Computed values

DFT-PBEsol predicts that a (101)-oriented surface of tetragonal CaCu₄Zn₄ (I4/m) (film 3.8 angstroms in thickness) (remark: doubtful) has an average DOS within approximately ±0.2 eV of the Fermi level of 0.292 states/eV per atom. optB88-vdW gives the Va_Ni⁰ defect in tetragonal ScCo₂NiC (P4/mmm) (30-atom cell, chemical potentials of the pure elements) (remark: doubtful: it includes the strain energy of another functional's geometry) a defect formation enthalpy ΔH_f of -0.14 eV. DFT-PBEsol predicts that a (010)-oriented surface of orthorhombic Zr₂VN₃ (Immm) (film 4.5 angstroms in thickness) has a computed band gap of 0.00 eV. PET-MAD-S 1.6 (machine-learned potential) predicts that the Ag_Ge⁰ defect in orthorhombic Ag₂PbGeS₄ (Ama2) (32-atom cell, chemical potentials of the pure elements) has a defect formation enthalpy ΔH_f of 3.08 eV. vdW-DF-C09 gives the Agᵢ⁰ defect in tetragonal Sr₂MgAg₃Al₄ (P-4m2) (30-atom cell, chemical potentials of the pure elements) (remark: doubtful: it includes the strain energy of another functional's geometry) a defect formation enthalpy ΔH_f of 1.16 eV. PBEsol+DMFT gives a (001)-oriented surface of orthorhombic FeCo₂Al₈ (Immm) (film 15.9 angstroms in thickness) (remark: not the ground state) a largest paramagnetic-state d-shell local moment at long times of 0.529 μB, a max. instantaneous d moment of 1.751 μB and a m*/m_band of 1.438. hybrid DFT (HSE06) gives the Fe_Cu defect (site 1 of 2) in tetragonal La₃Cu₂BiO₈ (P4mm) (1-in-4 replacement) a largest atomic spin magnetic moment of 3.119 μB. r²SCAN+rVV10 predicts that a neutral Al-on-As antisite (site 1 of 3) in Ga2Al5P4As3 (R3m) (42-atom cell, from the pure elements) has a defect formation enthalpy ΔH_f of 3.87 eV. rVV10 gives the Ta_Sn defect in rhombohedral SnSb₂Te₄ (R-3m) (1-in-4 replacement) a net spin magnetisation per cell of 0.984 μB and a largest atomic spin magnetic moment of 0.682 μB. PBEsol+D3(BJ) predicts that the Ca_Se⁰ defect (next to 3 Ca and 3 La) in rhombohedral Ca₃La₅Se₈ (R-3m) (32 atoms/cell) has an average DOS within approximately ±0.4 eV of the Fermi level of 0.531 states/eV per atom. hybrid DFT (HSE06) gives a (11-20)-oriented surface of hexagonal CaVGe₃ (P6₃/mmc) (film 12.3 angstroms in thickness) an average DOS within approximately ±0.2 eV of the Fermi level of 0.341 states/eV per atom. MACE-MPA-0+D3(BJ) (machine-learned potential) predicts that Ce substituting for Zr in monoclinic ZrO2 (P21/c) (1 in 8) has a ΔE_sub of 0.20 eV.